First-principles data

Pb4TeS3 (Pm-3m) by PET-OMAD-S (machine-learned potential) (remark: doubtful: the cell and its end members may not have kept one structure) -> energy of mixing from PbS and PbTe in the Fm-3m structure 67.11 meV/atom
Pb2TeS (P4/mmm) by r²SCAN -> energy of mixing from PbS and PbTe in the Fm-3m structure 93.46 meV/atom